Calculations on an isolated Co adatom on Cu(100) with 25% Pt in the top layer with GGA-PBEsol (remark: not checked against measurements; the added element's arrangement is assumed) yield a lowest hopping diffusion barrier of 0.800 eV and an exchange diffusion barrier with a surface atom of 0.939 eV.